Calculated properties

* monoclinic HfO2 (space group P21/c), F on O's site next to La on Hf's site, charge 0, on the O site with 3 Hf at 2.04 to 2.14 Å, atom: F with 2 Hf at 2.17 Å, 1 La at 2.46 Å and 6 O at 2.62 to 2.75 Å, part of the defect: HSE06 ΔSCF on r²SCAN geometries (remark: such values missed their lab check, which had only other elements) F 1s XPS chemical shift vs. F on the O site (q = +1) -0.54 eV
* clean Ge(100)-p(2×2) with buckled dimers, F atom (in F4W; bonded to W; F-W 1.84 Å; one of 2 alike) of the adsorbed product of the step WF5* → WF4* + F* (earlier: WF6 dissociates at its bond to F), coverage = 0.78/nm2: HSE06 ΔSCF on r²SCAN+rVV10 geometries (remark: not checked against measurements; the product may have lower forms; less sure, as electrons probably drifted into a level that the hole pulls down) F 1s binding energy shift relative to F bonded to W in gas-phase WF$_6$ -4.07 eV